Calculated properties

Formula	Symmetry	Method	Mass per unit volume [g/cm^3]	Average nearest-neighbor distance [Å]	Unit cell dimension a [Å]	Lattice parameter b [Å]	c lattice constant [Å]	Lattice angle β of the conventional cell [deg]
In2AlGa5Te4S4	Cm	HSE06+D3	4.729	2.509	34.05	3.887	6.732	101.4